{"compound": "La3Pt4Ge4", "space_group": "Immm, No. 71", "system": "neutral native Pt interstitial, 33-atom supercell", "method": "r²SCAN", "maximum displacement of a host atom from its unrelaxed position [Å]": 0.445}